{"formula": "TiZr2S3Se3", "sg": "R3", "case": "+1% strain along the [11-20] axis, no transverse cell relaxation", "xc": "vdW-DF3-opt2", "theoretical energy band gap [eV]": 0.2}